## amorphous Si3N4 surface with 4.3 NH2 nm⁻² and 4.3 NH nm⁻², tetrakis(dimethylamido)hafnium adsorbed, supercell area 1.16 nm², p_gas = 10 Pa
transition-state theory on rev-vdW-DF2//r²SCAN+rVV10 results
remark: not checked against measurements; one patch of a glass that a learned potential made; the adsorbed molecule has a nearly broken bond; the slab has a lower form
log10(equilibrium coverage) of the molecularly adsorbed species at 250 °C, as a fraction of sites and with reactions neglected: -11.5

## a-SiO2 with an OH site density of 4.1 sites/nm², HfCl4 adsorbed on a full inhibitor layer of butanoic acid (bound by nPrCOOH + OH* → C4H7O2* + H2O; 3.4 per nm²), supercell area 1.45 nm², p_gas = 10 Pa
transition-state theory on optB88-vdW//r²SCAN+rVV10 results
remark: not checked against measurements; one patch of a glass that a learned potential made; the slab has a lower form; with estimated vibrations
log10(equilibrium coverage) of the molecularly adsorbed species at 250 °C, as a fraction of sites and with reactions neglected: 0.0

## bare Ru(0001), (cyclopentadienyl)tris(dimethylamido)hafnium adsorbed on a full inhibitor layer of benzaldehyde (bound by benzaldehyde → C7H5O* + ½ H2; 2.5 per nm²), less one molecule per cell,, 1.57 nm² cell, gas at 10 Pa
transition-state theory on optB88-vdW//r²SCAN+rVV10 results
remark: not checked against measurements; with estimated vibrations
log10(equilibrium coverage) of the molecularly adsorbed species at 250 °C, as a fraction of sites and with reactions neglected: -3.8